{"compound": "BaBi₂Sc₂O₇", "space_group": "R32", "method": "HSE06", "formation energy [eV/atom]": -2.4}
{"compound": "WPt5", "space_group": "P4/mmm", "system": "at 8 GPa", "method": "PET-OMat-S (machine-learned potential)", "volume [Å³/atom]": 15}
{"compound": "Zr6CrAs2", "space_group": "P-62m", "method": "PBEsol+DMFT", "largest lasting moment of a d shell in the paramagnet [μB]": 0.379, "largest instantaneous moment of a d shell [μB]": 2.053, "mass enhancement of the quasiparticles": 1.067}
{"compound": "Ti4FeNi3", "space_group": "P4/mmm", "system": "on the lattice of Ti4FePd3", "method": "TM", "density of states within about 0.2 eV of the Fermi level [states/eV per atom]": 1.221}
{"compound": "C₂H₆IN", "space_group": "Pbca", "method": "LDA", "remark": "doubtful: it includes the strain energy of another functional's geometry", "formation energy [eV/atom]": -0.1}
{"compound": "NaAuTe₂", "space_group": "C2/m", "system": "ε_biax = +1% in the (001) plane", "method": "SOGGA", "density of states within about 0.2 eV of the Fermi level [states/eV per atom]": 0.186, "mean Fermi velocity [10⁵ m/s]": 8.165, "energy relative to the unstrained cell [meV/atom]": 1.000, "mean in-plane stress, positive in tension [GPa]": 0.562}
{"compound": "VFeRhPt", "space_group": "Pmmm", "system": "external pressure of 12 GPa", "method": "OFR2", "remark": "doubtful", "density of states within about 0.2 eV of the Fermi level [states/eV per atom]": 0.501, "mean Fermi velocity [10⁵ m/s]": 3.890, "spin polarisation near the Fermi level [%]": -49.84, "largest spin moment on one atom [μB]": 2.512}
{"compound": "HfFeNi₆", "space_group": "P4/mmm", "system": "-1% axial strain in the [001] direction", "method": "PBEsol+SOC", "net magnetic moment [μB/atom]": 0.6}